Calculated properties

| crystal | case | functional | remark | result |
|---|---|---|---|---|
| gaseous SiMe3(dmp) | name: (3-dimethylaminopropyl)trimethylsilane | binary-encounter-Bethe (BEB) theory on G0W0 levels//ωB97X-D3(BJ) | not checked against measurements | Maxwellian electron-impact ionization rate coefficient at Te = 2 eV 7.3e-16 m³/s; Maxwellian electron-impact ionization rate coefficient at Te = 3 eV 6e-15 m³/s; Maxwellian electron-impact ionization rate coefficient at Te = 5 eV 4e-14 m³/s; Maxwellian electron-impact ionization rate coefficient at Te = 10 eV 2.1e-13 m³/s |
| zinc-blende CdTe | Ru substitutional on Cd, in the q = +2 charge state | r2SCAN | - | Bader charge of one Te atom 2.5 Å from the defect center -0.35 e; average Bader charge of 3 Te atoms 2.6 Å from the defect center -0.35 e; average Bader charge of 12 Cd atoms 4.6 Å from the defect center 0.59 e |